First-principles data

Within r²SCAN+SOC, a (110)-oriented Ti2MoCu surface (P4/mmm) (slab thickness = 4.5 Å) is found to have a work function of 4.3 eV. a (11-20)-oriented LaZrPd2Sb2 surface (P-3m1) (slab thickness = 9.1 Å) was studied in rev-vdW-DF2, where its work function equals 3.9 eV. a (010)-oriented PdAu4Al surface (Amm2) (slab thickness = 8.0 Å) was studied in DFT-PBEsol, where its work function equals 4.9 eV. Within DFT-r2SCAN, a (0001)-oriented TaCo2Ni surface (R-3m) (slab thickness = 18.5 Å) is found to have a work function of 5.0 eV. Within DFT-PBEsol, the (110) surface of V2Ni3 (Cmcm) (8.3 Å film) is found to have a work function of 4.0 eV. Within DFT-r2SCAN, a (110)-oriented Ti2Nb2CN3 surface (P4/mmm) (slab thickness = 8.6 Å) is found to have a work function of 3.0 eV. a (010)-oriented Sc6IrCo5 surface (Cmmm) (slab thickness = 19.7 Å) was studied in r²SCAN+rVV10, where its work function equals 4.1 eV. Within DFT-r2SCAN, a (101)-oriented Y2SiSe surface (I4_1/amd) (slab thickness = 10.3 Å) is found to have a work function of 3.3 eV. a (110)-oriented TaV2Ru surface (F-43m) (slab thickness = 6.5 Å) was studied in DFT (LDA), where its work function equals 4.5 eV. a (110)-oriented Hf2MnRh surface (Fm-3m) (slab thickness = 4.5 Å) was studied in DFT-r2SCAN (remark: doubtful), where its work function equals 4.1 eV. Within DFT-PBEsol, a (100)-oriented HfNb2Ga2 surface (P4/mbm) (slab thickness = 10.5 Å) is found to have a work function of 4.0 eV. Within DFT-PBEsol, a (010)-oriented Cu2InSeS2 surface (Cc) (slab thickness = 11.6 Å) is found to have a work function of 5.5 eV. Within DFT-PBEsol, a (100)-oriented Mg3Hf2TaN6 surface (C2/m) (slab thickness = 19.9 Å) is found to have a work function of 2.4 eV. a (100)-oriented TiVAl2 surface (I4/mmm) (slab thickness = 7.7 Å) was studied in DFT-PBEsol, where its work function equals 4.3 eV. a (001)-oriented Ni2AuCu8 surface (C2/m) (slab thickness = 11.0 Å) was studied in DFT-PBEsol, where its work function equals 4.6 eV. Within WC, a (100)-oriented HfGeSe surface (P4/nmm) (slab thickness = 14.7 Å) is found to have a work function of 4.4 eV. Within DFT-HSE06, a (11-20)-oriented Fe2Co3Pd3 surface (P3m1) (slab thickness = 5.3 Å) is found to have a work function of 4.5 eV. Within DFT-r2SCAN, a (110)-oriented MgScCuZn surface (F-43m) (slab thickness = 4.5 Å) is found to have a work function of 3.9 eV. Within DFT-r2SCAN, a (101)-oriented Mg5Ag4Zn surface (P4/mmm) (slab thickness = 9.8 Å) is found to have a work function of 3.7 eV. a (100)-oriented U2Co2Al surface (P4/mbm) (slab thickness = 10.5 Å) was studied in GAM (remark: doubtful), where its work function equals 3.0 eV. Within DFT-HSE06, a (110) film of Pt2Ag3 (about 9 Å thick ({210} on the underlying cubic axes), with Cu for the outermost Ag) is found to have a work function of 4.9 eV. Within DFT-HSE06, a (101)-oriented SrNi2Si2 surface (I4/mmm) (slab thickness = 11.2 Å) is found to have a work function of 4.4 eV. A (100) film of Pd4Au4Bi (~9 Å thick, indexed on the ordered crystal's axes, outermost Au replaced by Li) was studied in DFT-HSE06, where its work function equals 3.9 eV. Within r²SCAN+rVV10, a (010)-oriented Ni3AgSn3 surface (Cm) (slab thickness = 4.1 Å) is found to have a work function of 4.6 eV.